DFT results

Ta5Sb (P-62m) by hybrid DFT (HSE06) → electronic density of states near the Fermi level (within about 0.2 eV) 0.810 states/eV per atom
BaCa2NP (P4/mmm) by SevenNet-l3i5 (machine-learned potential) → VRH shear modulus G 34.07 GPa, Young's modulus E in the Hill approximation 83.28 GPa, elastic modulus C11 113.8 GPa, elastic modulus C12 33.54 GPa, elastic modulus C13 18.09 GPa, elastic modulus C33 88.82 GPa
ScAl3P4S12Se4 (P1) by DFT-PBEsol → CBM effective mass 0.77 m0
chalcopyrite copper thiogallate (I-42d), biaxially strained by -2.4% in the (110) plane by DFT (r2SCAN) → elastic strain energy 11.47 meV per atom, direction-averaged in-plane stress σip (positive for tension) -4.094 GPa
W2Ta3Ni (Cm) by DFT-PBEsol → E_f 0.18 eV atom⁻¹
ScPd6Pb2 (P-62m) by r²SCAN+rVV10 → E_f -0.46 eV atom⁻¹
Cr2Hf2C3 (R3m), +2% biaxial strain in the (10-10) plane, other dimensions held by DFT (r2SCAN) → ⟨dNN⟩ 2.101 Å, minimum first-shell coordination distance d_min of C 1.908 Å, first-shell C bond distance (max.) 2.343 Å
Hf3V2C3N2 (I4/mmm), using the Hf3Nb2C3N2 cell parameters by hybrid DFT (HSE06) → computed electronic band gap 0.00 eV
KSrSb (P4/nmm) by DFT-PBEsol → VRH shear modulus G 6.06 GPa, Young's modulus E in the Hill approximation 16.16 GPa, elastic modulus C11 30.06 GPa, elastic modulus C12 2.59 GPa, elastic modulus C13 13.43 GPa
Au4In3Sn3Sb2 (R3m) by DFT (r2SCAN) → a-axis length 4.653 Å, c-axis lattice parameter 48.16 Å, ρ_calc 9.555 g cm⁻³, ⟨dNN⟩ 2.866 Å
Cu5Zn4Al (P4/mmm) by hybrid DFT (HSE06) (remark: doubtful: it includes the strain energy of another functional's geometry) → E_f -0.14 eV atom⁻¹
Y3GaO6 (Cmc21) by PET-MAD-S 1.6 (machine-learned potential) → cell volume per atom 13.3 A^3/atom
Sc2In2Al3N7 (Cm) by HSE06+BSE → RI at 589 nm (incl. excitons) 2.705
V2Pd3 (I4/mmm) by OFR2 → electronic density of states near the Fermi level (within about 0.2 eV) 1.010 states/eV per atom
yttrium oxide fluoride (R-3m), using the BiOF cell parameters by rVV10 → ⟨dNN⟩ 2.378 Å, avg. NN distance at the Y site (8 neighbors) 2.499 Å
PdTa2O6 (P42/mnm), using the NiTa2O6 cell parameters by EV93 (remark: doubtful: a missing or small moment may come from starting with too little spin, or none) → computed electronic band gap 0.00 eV